Calculations on monoclinic lithium zirconate with DFT (r2SCAN) yield a mean interatomic distance between zirconium and its 6 nearest neighbouring atoms of 2.099 Å.

Calculations on HfZrNb3MoN6 in Amm2 with DFT (r2SCAN) yield a mean interatomic distance between zirconium and its 6 nearest neighbouring atoms of 2.267 Å.

With hybrid DFT (HSE06), we obtain for ZrSn3O8 (zirconium tin oxide) in Immm a mean interatomic distance between zirconium and its 6 nearest neighbouring atoms of 2.091 Å.

Calculations on TiZr2TaSe8 (titanium zirconium tantalum selenide) in P2/m with r2SCAN+D3(BJ) yield a mean interatomic distance between zirconium and its 6 nearest neighbouring atoms of 2.663 Å.

With hybrid DFT (HSE06), we obtain for Mn2Zr3S8 (manganese zirconium sulfide) in C2/m a mean interatomic distance between zirconium and its 6 nearest neighbouring atoms of 2.558 Å.